{"formula": "clean W(110) vs. amorphous TiO2 with 4.1 OH/nm²", "case": "initial uptake of tetrakis(dimethylamido)hafnium after the inhibitor 3-hexyne (100 Pa; a layer with a one-molecule gap in each cell wherever it stays), precursor gas at 10 Pa", "xc": "transition-state theory on r2SCAN+rVV10 (no better than guessing on published processes)", "remark": "this method missed its lab check on sticking probabilities; first steps on ideal surfaces, not a film's selectivity; one patch of a glass that a learned potential made; this approach missed its lab check on selectivity; uptake on TiO2 is rough; uptake on W(110) is rough", "log10[uptake rate on W(110) / uptake rate on TiO2] at 150 °C": -5.3, "log10[uptake rate on W(110) / uptake rate on TiO2] at 250 °C": -8.1, "log10[uptake rate on W(110) / uptake rate on TiO2] at 350 °C": -8.4}